reaction Ru(C2H5)Cp(CO)2* → RuCp(CO)2* + C2H5* on Ru(10-15) precovered with 11.8 H per nm², slab cell with a surface area of 1.69 nm²; RPBE//rev-vdW-DF2 (remark: it binds differently on the clean surface); transition-state energy relative to that on the clean surface, both referenced to the gas phase: 0.99 eV
transfer of a N(CH<sub>3</sub>)<sub>2</sub> ligand from adsorbed Mo((CH<sub>3</sub>)<sub>3</sub>CN)2(N(CH<sub>3</sub>)<sub>2</sub>)2 to the Mo(110) surface, giving Mo((CH<sub>3</sub>)<sub>3</sub>CN)2(N(CH<sub>3</sub>)<sub>2</sub>)* + N(CH<sub>3</sub>)<sub>2</sub>*, with 14.3 Zn atoms per nm² already adsorbed, slab cell with a surface area of 1.75 nm²; rev-vdW-DF2 (remark: this method missed its lab check on clean surfaces' barriers; DFT didn't follow the whole path; it binds differently on the clean surface); transition-state energy relative to that on the clean surface, both referenced to the gas phase: 3.51 eV
reaction Ru(Me-amd)2(CO)2* → Ru(Me-amd)2(CO)* + CO* on Al-terminated RuAl(100) precovered with 1.9 CH3CH(CH2)CH3 per nm², 1.61 nm² cell, Me-amd: N,N'-dimethylacetamidinate; RPBE//rev-vdW-DF2 (remark: the saddle has no imaginary mode on a rigid slab; DFT didn't follow the whole path; it binds differently on the clean surface); transition-state energy relative to that on the clean surface, both referenced to the gas phase: 0.06 eV
the reaction SiH3N(CH3)2* → N(CH3)2* + SiH3* on Si-terminated TaSi2(10-12) precovered with 3.9 N(CH3)2 per nm², 1.53 nm² cell; optB88-vdW//rev-vdW-DF2 (remark: the same calculation in rev-vdW-DF2 missed its lab check on clean surfaces' barriers; the barrier may be far too high, as the path may not begin at the reactant's lowest pose; the layer rearranges into a higher form than its reference, and a lower one may exist; a lower path, on which other bonds change too, may exist; it binds differently on the clean surface); transition-state energy relative to that on the clean surface, both referenced to the gas phase: 1.97 eV
elementary step NH<sub>3</sub>* → NH<sub>2</sub>* + H* on EtCp-covered Ir(211) (1.6 EtCp nm⁻²), slab cell with a surface area of 1.82 nm²; optB88-vdW//rev-vdW-DF2 (remark: the same calculation in rev-vdW-DF2 missed its lab check on clean surfaces' barriers; the clean surface's cell may differ in width); transition-state energy relative to that on the clean surface, both referenced to the gas phase: 0.27 eV
reaction TiCpCl3* → TiCl3* + (Cp)* on Si-terminated C54-TiSi2(111) precovered with 3.3 (Cp) per nm², slab cell with a surface area of 1.82 nm²; optB88-vdW//rev-vdW-DF2 (remark: the same calculation in rev-vdW-DF2 missed its lab check on clean surfaces' barriers; only an estimate, as no saddle converged; the clean surface's cell may differ in width); transition-state energy relative to that on the clean surface, both referenced to the gas phase: 1.32 eV
reaction Cu(dmap)2* → Cu(CH3N(CH3)CH2CH(CH2)O)(dmap)* + H* on Al-terminated θ-CuAl2(001) precovered with 21.9 Cu per nm², 1.83 nm² cell, dmap: 1-dimethylamino-2-propoxide; rev-vdW-DF2 (remark: this method missed its lab check on clean surfaces' barriers; the layer has a lower arrangement that the search missed; the surface itself rearranges; the layer is metastable; the clean surface was searched harder than the layer); transition-state energy relative to that on the clean surface, both referenced to the gas phase: 0.57 eV
reaction NiCp(NO)* → Ni(cyclo[CCHCHCHCH])(NO)* + H* on Si-terminated NiSi2(111) precovered with 5.2 CH3 per nm², slab cell with a surface area of 1.15 nm²; r²SCAN+rVV10//rev-vdW-DF2 (remark: the same calculation in rev-vdW-DF2 missed its lab check on clean surfaces' barriers; it binds differently on the clean surface); transition-state energy relative to that on the clean surface, both referenced to the gas phase: 0.76 eV
reaction Rh(CH2CHCHCH2)(Cp)* → Rh(CH2CHCCH2)(Cp)* + H* on Rh(111) precovered with 1.9 (Cp) per nm², slab cell with a surface area of 1.57 nm²; r²SCAN+rVV10//rev-vdW-DF2 (remark: the same calculation in rev-vdW-DF2 missed its lab check on clean surfaces' barriers; DFT didn't follow the whole path; the slab's lower magnetic state isn't used; it binds differently on the clean surface); transition-state energy relative to that on the clean surface, both referenced to the gas phase: 1.24 eV
reaction CH2C(CH2)NC* → CH2CCH2* + CN* on Ni-terminated δ-Ni2Si(100) (axes b < a < c) precovered with 8.6 SiCl per nm², slab cell with a surface area of 1.05 nm²; optB88-vdW//rev-vdW-DF2 (remark: the same calculation in rev-vdW-DF2 missed its lab check on clean surfaces' barriers; the layer has a lower arrangement that the search missed; the layer rearranges into a higher form than its reference, and a lower one may exist; it binds differently on the clean surface); transition-state energy relative to that on the clean surface, both referenced to the gas phase: 3.41 eV
reaction H2* + F* → HF* + H* on Ru/Si-terminated CsCl-type RuSi(110) precovered with 15.4 F per nm², slab cell with a surface area of 0.97 nm²; optB88-vdW//rev-vdW-DF2 (remark: the same calculation in rev-vdW-DF2 missed its lab check on clean surfaces' barriers; the layer has a lower arrangement that the search missed; the surface itself rearranges; the layer rearranges into a lower form than its reference; the search may have missed a lower arrangement of the layer; may include a further rebuilding of the surface; the layer is metastable); transition-state energy relative to that on the clean surface, both referenced to the gas phase: 0.82 eV
Cl elimination from adsorbed NbCl<sub>5</sub> to adsorbed NbCl<sub>4</sub> on Si-terminated NbSi<sub>2</sub>(10-12) already carrying 7.8 Cl/nm², slab cell with a surface area of 1.53 nm²; RPBE//rev-vdW-DF2 (remark: the layer has a lower arrangement that the search missed; the saddle has no imaginary mode on a rigid slab; the surface itself rearranges; the layer rearranges into a higher form than its reference, and a lower one may exist; it binds differently on the clean surface); transition-state energy relative to that on the clean surface, both referenced to the gas phase: 5.73 eV
reaction Co(Me-amd)2* + H* → Co(Me-amd)* + HMe-amd* on Si-terminated CoSi2(111) precovered with 8.1 H per nm², 1.49 nm² cell, HMe-amd: N,N'-dimethylacetamidine, Me-amd: N,N'-dimethylacetamidinate; r²SCAN+rVV10//rev-vdW-DF2 (remark: the same calculation in rev-vdW-DF2 missed its lab check on clean surfaces' barriers; the layer has a lower arrangement that the search missed; the clean surface's cell may differ in width); transition-state energy relative to that on the clean surface, both referenced to the gas phase: 0.36 eV
reaction Ni(Me-amd)2* → Ni(CH3NC(CH3)NCH2)(Me-amd)* + H* on Al/Ni-terminated NiAl(110) precovered with 2.4 Me-amd per nm², 1.64 nm² cell, Me-amd: N,N'-dimethylacetamidinate; RPBE//rev-vdW-DF2 (remark: it binds differently on the clean surface); transition-state energy relative to that on the clean surface, both referenced to the gas phase: 4.30 eV
reaction Co(CH3N(CH2)CH2CH2N(CH3)CH3)* → Co* + CH3N(CH2)CH2CH2N(CH3)CH3* on Al/Co-terminated CoAl(110) precovered with 2.2 I per nm², slab cell with a surface area of 0.91 nm²; r²SCAN+rVV10//rev-vdW-DF2 (remark: the same calculation in rev-vdW-DF2 missed its lab check on clean surfaces' barriers; the barrier may be too high, as the path starts above the reactants' lowest state; the energy of spin polarization is rev-vdW-DF2's; only an estimate, as no saddle converged; the slab's lower magnetic state isn't used; the clean surface's value is doubtful); transition-state energy relative to that on the clean surface, both referenced to the gas phase: -0.03 eV
reaction Co(tmeda)Cl* → CoCl* + tmeda* on Co/Si-terminated CoSi(100) precovered with 15.4 Si per nm², 1.56 nm² cell, tmeda: tetramethylethylenediamine; RPBE//rev-vdW-DF2 (remark: the saddle has no imaginary mode on a rigid slab; the surface itself rearranges; the layer is metastable; a lower path, on which other bonds change too, may exist; the clean surface was searched harder than the layer; DFT didn't follow the whole path; the saddle is mainly another motion than the bond's breaking; it binds differently on the clean surface; the clean surface's cell may differ in width); transition-state energy relative to that on the clean surface, both referenced to the gas phase: 0.32 eV